Formula  System  Theory  Remark  O 1s XPS binding energy shift (initial-state approximation) referenced to the mean of all O sites in the defect-free film [eV]  Defect-induced initial-state shift in the O 1s binding energy of the same atom [eV]
am-InGaZnO4  O atom (neighbours Ga at 1.77 Å (which has 4 O), Ga at 1.85 Å (4 O), Zn at 2.01 Å (4 O); 3.07 Å from the defect) at an O vacancy holding one H (charge +1; as H on metal; the missing O was bonded to 2 Ga and 1 Zn; nearest metals Ga at 1.8 Å, Zn at 1.8 Å, Ga at 2.9 Å, Zn at 3.8 Å and Ga at 3.9 Å)  r²SCAN  not checked against measurements; a learned potential made the glass; without the cell's charged background, about 0.2 eV higher per unit of positive charge; with the core hole its sign may differ  0.43  0.39